Calculated properties

| Compound | Space group | Case | Theory | Remark | Result |
|---|---|---|---|---|---|
| Cd1 S2 Te2 Zn3 | Cmm2, no. 35 | - | PBEsol | - | cell volume per atom 24.7 Å^3/atom |
| C2 Hf1 N2 Ti3 | Pmm2, no. 25 | -3% uniaxial strain along [010] | r²SCAN | - | electronic DOS in a window of about ±0.2 eV centered on the Fermi energy 0.245 states/eV per atom |
| Ba2ZrSi2O8 | P4bm | - | PBE | - | D_calc 4.436 g/cc; mean NN distance 1.836 Å; a-axis lattice constant 8.841 Å; unit-cell parameter c 5.267 Å; Zr-site bond distance averaged over the first neighbor shell 1.861 Å |
| W4GaAlC2 | P-6m2 | +0.5% uniaxial strain along [0001] | SCAN | - | electronic DOS in a window of about ±0.2 eV centered on the Fermi energy 0.528 states/eV per atom |
| alpha-Si3N4 | - | -0.5% biaxial strain in the (0001) plane | GFN1-xTB (tight binding) | - | E(ε) − E(0) 0.634 meV/atom; mean biaxial stress (tension positive) -1.742 GPa |
| In2 N8 Si3 Zn3 | Pm, no. 6 | -1.5% uniaxial strain along [100] | LDA | - | electron band mass 0.26 m_0 |
| Hf1 Nb1 O6 Sr2 | P4/mmm, no. 123 | - | MACE-MPA-0 (machine-learned potential) | - | c44 63.43 GPa |
| Al1 As1 Ga1 N1 | Cm, no. 8 | Cm order with 50% unlike pairs | TPSS | doubtful: it includes the strain energy of another functional's geometry | E_f -0.48 eV atom⁻¹ |